DFT results

MACE-MPA-0 (machine-learned potential) run on thallium zinc chloride TlZnCl3 in C2/m, neutral vacancy on the Zn sublattice (V_Zn), 30 atoms per supercell, pure elements as reference finished: formation enthalpy = 4.0 eV
r2SCAN+D3(BJ)-ATM run on Ag3GeS4 in Pmn21, neutral vacancy on the S sublattice (V_S) (site 2 of 3), 32 atoms per supercell, pure elements as reference (remark: doubtful: it includes the strain energy of another functional's geometry) finished: formation enthalpy = 1.1 eV
GGA-PBEsol run on lanthanum silver aluminum germanide LaAgAl4Ge2 in R-3m, neutral vacancy on the Ge sublattice (V_Ge), 32 atoms per supercell, pure elements as reference finished: formation enthalpy = 1.8 eV
PET-OMat-S (machine-learned potential) run on alpha-WP2, neutral vacancy on the P sublattice (V_P) (6-fold site), 36-atom cell, W-rich growth conditions finished: formation enthalpy = 1.4 eV